First-principles data

We ran DFT-r2SCAN on the Mo-Rh-Pt compound Mo₂Rh₅Pt (space group Amm2, orthorhombic) and found that its Vzz(Pt) is 2.09 ×10²¹ V/m² and its electric field gradient asymmetry η at the platinum nucleus is 0.92.
When barium gold silicide (BaAuSi) (space group P2₁3, cubic) is calculated with DFT-r2SCAN, the Vzz(Au) is 42.0 ×10²¹ V/m² and the electric field gradient asymmetry η at the gold nucleus is 0.00.
When francium gold sulfide (FrAuS₂) (space group Cmcm, orthorhombic) is calculated with r2SCAN+rVV10, the Vzz(Au) is 23.0 ×10²¹ V/m², the electric field gradient asymmetry η at the gold nucleus is 0.51, the magnitude of the Au quadrupole coupling constant is 304 MHz and the frequency of the uppermost Au NQR line is 158 MHz.
When lithium tetrafluoroaurate (LiAuF₄) (space group C2/c, monoclinic) is calculated with DFT-r2SCAN, the Vzz(Li) is 0.041 ×10²¹ V/m², the Vzz(Au) is -22.3 ×10²¹ V/m² and the electric field gradient asymmetry η at the gold nucleus is 0.22.
When iridium copper boride (Ir₂CuB) (space group Cmcm, orthorhombic) is calculated with DFT-r2SCAN, the Vzz(B) is -0.25 ×10²¹ V/m², the electric field gradient asymmetry η at the boron nucleus is 0.06, the magnitude of the B quadrupole coupling constant is 0.243 MHz and the frequency of the uppermost B NQR line is 0.122 MHz.
We ran DFT-r2SCAN on Ni2IrZn8 (space group Cmmm) and found that its Vzz(Ir) is 16.3 ×10²¹ V/m² and its electric field gradient asymmetry η at the iridium nucleus is 0.85.
When lanthanum iridium antimonide (La₅IrSb₂) (space group Pnma, orthorhombic) is calculated with r2SCAN+rVV10, the Vzz(Ir) is -9.99 ×10²¹ V/m², the electric field gradient asymmetry η at the iridium nucleus is 0.94, the magnitude of the Ir quadrupole coupling constant is 197 MHz and the frequency of the uppermost Ir NQR line is 112 MHz.
When CaIrBO5 (space group P-1) is calculated with DFT-r2SCAN, the Vzz(B) is -0.45 ×10²¹ V/m².
When the Nb-Ir-Ga compound Nb₁₂IrGa₃ (space group Pmmm, orthorhombic) is calculated with DFT-r2SCAN, the Vzz(Ir) is 0.93 ×10²¹ V/m², the electric field gradient asymmetry η at the iridium nucleus is 0.83, the magnitude of the Ir quadrupole coupling constant is 18.4 MHz and the frequency of the uppermost Ir NQR line is 10.2 MHz.
When BaYAuTe3 (space group Cmcm) is calculated with r2SCAN+rVV10, the Vzz(Au) is 4.64 ×10²¹ V/m², the electric field gradient asymmetry η at the gold nucleus is 0.88, the magnitude of the Au quadrupole coupling constant is 61.3 MHz and the frequency of the uppermost Au NQR line is 34.4 MHz.
We ran DFT-r2SCAN on the Mg-Ir-In compound Mg₁₂IrIn₆ (space group R3̄, rhombohedral) and found that its Vzz(Ir) is -6.80 ×10²¹ V/m², its electric field gradient asymmetry η at the iridium nucleus is 0.00, its magnitude of the Ir quadrupole coupling constant is 134 MHz and its frequency of the uppermost Ir NQR line is 67.0 MHz.
We ran r2SCAN+rVV10 on PdAu2F8 (space group C2/m) and found that its Vzz(Au) is 24.9 ×10²¹ V/m², its electric field gradient asymmetry η at the gold nucleus is 1, its magnitude of the Au quadrupole coupling constant is 330 MHz and its frequency of the uppermost Au NQR line is 190 MHz.
When the Zr-Fe-Ir compound Zr₂FeIr₃ (space group R3̄m, rhombohedral) is calculated with DFT-r2SCAN, the Vzz(Ir) is -21.0 ×10²¹ V/m², the electric field gradient asymmetry η at the iridium nucleus is 0.62, the magnitude of the Ir quadrupole coupling constant is 415 MHz and the frequency of the uppermost Ir NQR line is 220 MHz.
We ran DFT-r2SCAN on YPt2CuGa (space group I-4m2) and found that its Vzz(Pt) is -28.7 ×10²¹ V/m² and its electric field gradient asymmetry η at the platinum nucleus is 0.10.
We ran DFT-r2SCAN on the Mo-Cr-Ir compound MoCrIr₂ (space group P4/mmm, tetragonal) and found that its Vzz(Ir) is 7.87 ×10²¹ V/m², its electric field gradient asymmetry η at the iridium nucleus is 0.00, its magnitude of the Ir quadrupole coupling constant is 155 MHz and its frequency of the uppermost Ir NQR line is 77.7 MHz.
We ran DFT-r2SCAN on Yb3AuIn3Ge2 (space group P-62m) and found that its Vzz(Au) is -1.99 ×10²¹ V/m², its electric field gradient asymmetry η at the gold nucleus is 0.00, its magnitude of the Au quadrupole coupling constant is 26.3 MHz and its frequency of the uppermost Au NQR line is 13.2 MHz.